{"formula": "CaMg₅Pt₆", "sg": "No. 65", "case": "cadmium on the magnesium site (site 2 of 3), 1 in every 15 substituted", "xc": "PET-MAD-S 1.6 (machine-learned potential)", "energy of substitution [eV]": 0.69}
{"formula": "Mg₄IrNiIn₂", "sg": "No. 187", "xc": "LDA", "remark": "doubtful: it includes the strain energy of another functional's geometry", "formation enthalpy [eV atom⁻¹]": -0.26}
{"formula": "ZrAuGa", "sg": "P63mc", "case": "(11-20) surface, 8.7 Å film", "xc": "AM05", "remark": "doubtful: it includes the strain energy of another functional's geometry", "γ_surf [J/m²]": 1.99}
{"formula": "RuPtZnAl", "sg": "No. 216", "case": "neutral antisite aluminum on the ruthenium sublattice, 32-atom supercell", "xc": "HSE06", "electronic DOS in a window of about ±0.4 eV centered on the Fermi energy [states/eV per atom]": 0.166}
{"formula": "CaLaAsSe", "sg": "No. 160", "case": "(112̄0) surface plane, slab thickness = 6.4 Å", "xc": "optB88-vdW", "IP [eV]": 3.57}
{"formula": "V6MnIn", "sg": "Pm-3", "case": "neutral V vacancy, 32-atom cell, from the pure elements", "xc": "HSE06", "remark": "doubtful: it includes the strain energy of another functional's geometry", "formation enthalpy [eV]": 2.59}
{"formula": "Ca₃AsClBr₂", "sg": "No. 123", "case": "neutral antisite arsenic on the chlorine sublattice, relative to the pure elements, supercell of 28 atoms", "xc": "HSE06", "remark": "doubtful: it includes the strain energy of another functional's geometry", "formation enthalpy [eV]": 4.76}
{"formula": "In8Al8S15I", "sg": "Cm", "xc": "HSE06", "electronic DOS in a window of about ±0.4 eV centered on the Fermi energy [states/eV per atom]": 0.048}